Computed values

| Compound | Case | Method | Remark | Result |
|---|---|---|---|---|
| methylated a-SiO2 (SiOCH model) with 2.8 Si-CH3 and 1.4 OH per nm² | reaction O-H* + SiMe2(C2H4CF3)(NMe2) → O-SiMe2(C2H4CF3)* + HNMe2 (SiMe2(C2H4CF3)(NMe2) = (dimethylamino)dimethyl(3,3,3-trifluoropropyl)silane), supercell area 1.45 nm², p_gas = 10 Pa | transition-state theory on r2SCAN+rVV10 | not checked against measurements; one patch of a glass that a learned potential made; the slab may have a lower form | Arrhenius activation energy of desorption of the gaseous product (250 °C) 0.24 eV; log10 of the prefactor of desorption of the gaseous product in s⁻¹ (250 °C) 15.3; log10 of the rate constant of desorption of the gaseous product in s⁻¹ (250 °C) 13.0 |
| amorphous Al2O3 surface bearing 7.2 OH groups per nm² | reaction [C4H10O3P]* + Mo(cht)(CO)3 → [C4H10O3P]Mo(cht)(CO)2* + CO (Mo(cht)(CO)3 = tricarbonyl(cycloheptatriene)molybdenum) at a full inhibitor layer of butylphosphonic acid (bound by BuPO3H2 + OH* → PC4H10O3* + H2O; 5.4 per nm²), less one molecule per cell,, supercell area 1.11 nm², p_gas = 10 Pa | transition-state theory on r2SCAN+rVV10 | not checked against measurements; one patch of a glass that a learned potential made; the reference layer relaxed to a lower form; the separated products may be too high; the slab has a lower form; with estimated vibrations | Arrhenius activation energy of desorption of the gaseous product (250 °C) 0.51 eV; log10 of the prefactor of desorption of the gaseous product in s⁻¹ (250 °C) 15.9; log10 of the rate constant of desorption of the gaseous product in s⁻¹ (250 °C) 11.0 |
| amorphous HfO2 with 6.7 OH per nm² | reaction O-H* + MoCl5 → O-MoCl4* + HCl, 1.19 nm² cell, gas at 10 Pa | transition-state theory on optB88-vdW//r2SCAN+rVV10 | not checked against measurements; one patch of a glass that a learned potential made; other bonds change too; with estimated vibrations | Arrhenius activation energy of desorption of the gaseous product (250 °C) 0.55 eV; log10 of the rate constant of desorption of the gaseous product in s⁻¹ (250 °C) 11.4 |
| amorphous Si3N4 surface with 4.3 NH2 nm⁻² and 4.3 NH nm⁻² | reaction C5H9O2* + H* → tBuCOOH at a full inhibitor layer of pivalic acid (bound by tBuCOOH + NH2* → C5H9O2* + NH3; 3.4 per nm²), 1.16 nm² periodic slab model | transition-state theory on optB88-vdW//r2SCAN+rVV10 | r2SCAN+rVV10 missed its lab check on layers' densities and losses; its edge-sharing tetrahedra may be unusually reactive; one patch of a glass that a learned potential made; the slab has a lower form | Arrhenius activation energy of desorption of the gaseous product (250 °C) 2.21 eV; log10 of the rate constant of desorption of the gaseous product in s⁻¹ (250 °C) -1.8 |
| bare TiN(100) | reaction [C6H5N]H* + Hf(NMe2)4 → [C6H5N]Hf(NMe2)3* + HNMe2 (Hf(NMe2)4 = tetrakis(dimethylamido)hafnium) at a full inhibitor layer of aniline (bound by aniline → C6H6N* + ½ H2; 4.5 per nm²), less one molecule per cell,, 1.78 nm² cell, gas at 10 Pa | transition-state theory on r2SCAN+rVV10 | not checked against measurements; with estimated vibrations | Arrhenius activation energy of desorption of the gaseous product (250 °C) 0.68 eV; log10 of the prefactor of desorption of the gaseous product in s⁻¹ (250 °C) 18.9; log10 of the rate constant of desorption of the gaseous product in s⁻¹ (250 °C) 12.3 |
| amorphous TiO2 surface bearing 4.1 OH groups per nm² | reaction OH* + BuSH → SBu* + H2O (BuSH = butanethiol), supercell area 1.46 nm², p_gas = 10 Pa | transition-state theory on ωB97M-V//r2SCAN+rVV10 | not checked against measurements; one patch of a glass that a learned potential made | Arrhenius activation energy of desorption of the gaseous product (250 °C) 0.62 eV; log10 of the rate constant of desorption of the gaseous product in s⁻¹ (250 °C) 10.8 |
| amorphous Ta2O5 surface bearing 4.7 OH groups per nm² | reaction O-H* + Ru(EtCp)2 → O-Ru(EtCp)* + EtCpH (Ru(EtCp)2 = bis(ethylcyclopentadienyl)ruthenium) at a full inhibitor layer of acetylacetone (enol) (bound by Hacac + OH* → C5H7O2* + H2O; 3.1 per nm²), less one molecule per cell,, supercell area 1.27 nm², p_gas = 10 Pa | transition-state theory on optB88-vdW//r2SCAN+rVV10 | not checked against measurements; one patch of a glass that a learned potential made; the slab has a lower form; with estimated vibrations | Arrhenius activation energy of desorption of the gaseous product (250 °C) 1.45 eV; log10 of the rate constant of desorption of the gaseous product in s⁻¹ (250 °C) 5.7 |